Simulation summary

Compound & Space group & Case & Functional & Remark & Mean electron mass [m_e] & experiment \\
\hline
diamond (carbon) & - & at a pressure of 6 GPa & DFT-PBEsol & - & 0.39 & C (diamond, Fd-3m) at ambient pressure: electron mass 0.386 m_e (single crystal, conductivity, time-resolved cyclotron resonance) \\
monoclinic Sc2InBN4 & No. 8 & - & DFT-PBE & - & 0.30 & - \\
monoclinic SiGe5N8 & No. 6 & ε_biax = +1% in the (001) plane & vdW-DF2 & - & 0.29 & - \\
trigonal SnGeTi2O8 & No. 143 & at a pressure of 1.5 GPa & DFT (LDA) & - & 2.90 & - \\
m-zirconium dioxide & - & ε_biax = -0.8% in the (010) plane & DFT-PBEsol & doubtful & 1.27 & - \\
trigonal InSc2N3 & No. 164 & ε_biax = +1% in the (10-10) plane & r2SCAN+D3(BJ) & doubtful & 0.59 & - \\
rhombohedral Cd2SSe & No. 160 & - & r2SCAN+D4 & - & 0.12 & - \\
PbSi2N4 & Cc & - & GFN1-xTB (tight binding) & - & 0.48 & - \\